r2SCAN on HSE06 geometries predicts that a B vacancy (VB) in zinc-blende BN (charge -2, spin 1/2, about C3v symmetry, nucleus: B with 4 N at 1.48 to 1.61 Å, 4.02 Å from the atom with the most spin, mean of 3 alike) (remark: in a test radical the isotropic part was over 25% off the all-electron value) has an isotropic component of the boron-11 hyperfine interaction of -0.29 MHz and a dipolar hyperfine coupling T of ¹¹B (A∥ = a_iso + 2T) of 0.80 MHz. DD-PBE0 on HSE06 geometries predicts that the O–B complex (OC–BC) in 4H-SiC (4H polytype, charge 0, spin 1/2, on the hexagonal site of C and the quasi-cubic site of C, about Cs symmetry, nucleus: B with 4 Si at 1.89 to 1.96 Å, part of the defect, 3.16 Å from the atom with the most spin) has an isotropic component of the boron-11 hyperfine interaction of -1.32 MHz, a dipolar hyperfine coupling T of ¹¹B (A∥ = a_iso + 2T) of 0.67 MHz, an e²qQ/h for ¹¹B of 0.47 MHz and a site spin magnetisation (Voronoi-cell integration) of 0.005 electrons.